Compound  System  Method  Remark  Energy per metal atom referenced to the bulk phase of the metal [eV]  per-atom atomisation energy of the adsorbed cluster into gas-phase atoms, leaving the clean slab [eV]  E_frag (3 + 2 atoms, fragments adsorbed) [eV]
Cu5 cluster adsorbed on Si(111) with 1 ML H (H to top Si atom ratio of 1:1)  lowest-energy geometry found, no chemical reaction with the support  rev-vdW-DF2  the same calculation in r2SCAN+rVV10 missed its lab check; a larger cell may hold a lower, longer shape; rests on an intact structure that is metastable against reacting with the surface  1.40  2.20  1.52